Calculated properties

At the level of a mean-field microkinetic model on rev-vdW-DF2 (worse than guessing on published processes), Rh grown on Rh(100) by thermal MeCpRh(CHD)/NH3 ALD (doses: 10 Pa for 2 s then 100 Pa for 10 s, with 5 s purges, chd: 1,3-cyclohexadiene) (remark: this model missed its lab check; the model has no sink for the precursor's carbon, so any that stays limits growth; saturation is unsure, as dense layers rebuild the surface; no growth of Rh, with solid C favoured; that may be false, as this functional puts deposition too far uphill) shows a net Rh loading per cycle at T = 100 °C of 0.00 atoms/nm², a net Rh loading per cycle at T = 200 °C of 0.00 atoms/nm², a net Rh loading per cycle at T = 300 °C of 0.00 atoms/nm² and a net Rh loading per cycle at T = 400 °C of 0.075 atoms/nm².
According to transition-state theory on rev-vdW-DF2, a single Ge adatom on Si(100)-(2×1), with one H on each dimer atom (remark: the same calculation in r2SCAN+rVV10 missed its lab check on barriers; the prefactor is assumed, and may be tenfold off) has a per-path rate constant for hopping in the lowest-barrier direction at 25 °C of 1.8e-06 s⁻¹, a per-path rate constant for hopping in the lowest-barrier direction at 100 °C of 0.012 s⁻¹, a per-path rate constant for hopping in the lowest-barrier direction at 250 °C of 290 s⁻¹ and a per-path rate constant for hopping in the lowest-barrier direction at 400 °C of 86000 s⁻¹.
According to r²SCAN+rVV10, a C atom (bonded to 3 F and C; C-F 1.33 to 1.37 Å, C-C 1.52 Å) of intact adsorbed hexafluoroacetylacetone (enol) on fluorinated monoclinic HfO2(001), with 7.6 bridging F per nm² (coverage 0.95 per nm²) (remark: one of several forms of this termination; the surface is metastable, as it has a lower form; at best metastable, as a reacted form is lower) has a height relative to the topmost heavy atom of the surface before adsorption of 2.2 angstrom.
According to rev-vdW-DF2, AlH(CH3)2* on acac-precovered NiAl(110) (mixed Al–Ni termination, 2.4 acac ligands/nm²) (1.64 nm² cell, acac: acetylacetonate) (remark: an adsorbed state may be short-lived) has a net atoms-in-molecules (AIM) charge of the adsorbate of 0.12 e, a ΔΦ (after minus before adsorption) of 0.07 eV and a harmonic ν_max of the adsorbate of 3000 cm^-1.